Within r²SCAN, Pt3Cu5 [R-3m] is found to have a phonon-limited in-plane resistivity ρ_ab at room temperature of 7.991 uOhm cm, a c-axis electron-phonon resistivity at room temperature of 8.104 uOhm cm, a total EPC strength λ of 0.207 and an electron mean free path λ (300 K) of 14.67 nm.
Within PET-MAD-S 1.6 (machine-learned potential), half-Heusler PtTiGe [F-43m, cubic] (-1.5% (110) biaxial strain) is found to have an energy difference ΔE with respect to the unstrained lattice of 6.886 meV/atom and a half-trace of the in-plane stress tensor (compression negative) of -4.289 GPa.
AgPd2Sr2 [Immm, orthorhombic] (sheared by +2.25% between the [010] and [100] axes) was studied in MACE-MPA-0 (machine-learned potential), where its lowest zone-center optical phonon frequency (negative if imaginary) equals 64.58 cm-1.
Within GGA-PBEsol, PtLaAs [I4_1md, tetragonal] (remark: without LO-TO splitting) is found to have a highest optical phonon frequency at Γ of 239 cm-1.
Within HSE06, GaIn3As4 [P-3m1] is found to have a density of states within about 0.2 eV of the Fermi energy of 0.304 states/eV per atom.
KAuS [Pnma] was studied in r²SCAN, where its theoretical band gap E_g equals 2.39 eV.
Li4CuNBrCl [Imm2] (-0.5% biaxial strain in the (010) plane) was studied in GGA-PBEsol (remark: doubtful), where its relative permittivity ε_r (electronic contribution, averaged over directions) equals 4.733 and its long-wavelength refractive index n_∞ averaged over polarisation directions equals 2.176.
Within r2SCAN+rVV10, CrMo2S2Se4 [P3m1, trigonal] (remark: not the ground state; doubtful) is found to have a lattice parameter a of 3.224 Å, a unit-cell parameter c of 19.72 Å, a crystal density of 5.836 g/cm³, an average distance from each atom to its closest neighbor of 2.453 Å, a distance from molybdenum to the closest atom in its first coordination shell of 2.511 Å and a longest Mo bond length in the first coordination shell of 2.512 Å.
Within LDA, RuAl2 [Fddd] (+1.5% uniaxial strain along [010], other dimensions held) is found to have a lowest zone-center optical phonon frequency (negative if imaginary) of 134.0 cm-1.
Mg2La2Ag2Si3Ge [C2] was studied in r2SCAN+SOC, where its E_form equals -0.53 eV atom⁻¹.
NbHfAlO6 [P-31c, trigonal] was studied in WC, where its theoretical minimum vertical band gap equals 2.763 eV.
Within mTASK, MoCrSn2S8 [P3m1, trigonal] (remark: not the ground state) is found to have a density of states within about 0.4 eV of the Fermi energy of 0.151 states/eV per atom, a near-E_F spin polarization of 68.95 % and a largest atomic spin magnetic moment of 3.237 μ_B.
Ti2WC3 [Amm2, orthorhombic] was studied in GGA-PBEsol, where its density of states within about 0.2 eV of the Fermi energy equals 0.752 states/eV per atom, its directionally averaged bare plasma frequency equals 3.111 eV and its directionally averaged resistivity–mean free path product equals 13.23 10⁻¹⁶ Ω m².
Within GGA-PBEsol, CoNi2 [I4/mmm] (-0.5% biaxial strain in the (001) plane) is found to have a density of states within about 0.2 eV of the Fermi energy of 0.975 states/eV per atom, a Fermi velocity averaged over the Fermi surface of 3.449 10⁵ m/s, a near-E_F spin polarization of -68.49 %, a largest atomic spin magnetic moment of 1.729 μ_B, an energy difference ΔE with respect to the unstrained lattice of 0.498 meV/atom and a half-trace of the in-plane stress tensor (compression negative) of -1.718 GPa.
Within MN12-SX, AlB2-type HfB2 (-1.5% axial strain in the [11-20] direction) is found to have a theoretical band gap E_g of 0.00 eV. In experiments on unstrained HfB2 (P6/mmm), the band gap is 0 eV (a metal, no gap).
Within rev-vdW-DF2, high-temperature tetragonal NbPO5 (+1.6% (100) biaxial strain) is found to have a theoretical band gap E_g of 3.34 eV.